Calculated properties

According to HSE06, the C_O defect in α-quartz SiO2 in P3221, trigonal (charge -1, spin 1/2, about C1 symmetry, nucleus: O with 2 Si at 1.60 to 1.62 Å, 3.49 Å from the atom with the most spin) has a smallest-magnitude principal value of the ¹⁷O hyperfine tensor of -2.82 MHz, a principal component of A(¹⁷O) with the second-largest magnitude of -2.86 MHz, a largest-magnitude principal value of the ¹⁷O hyperfine tensor of -5.08 MHz and a core-polarisation term of the isotropic ¹⁷O HFCC of 0.36 MHz.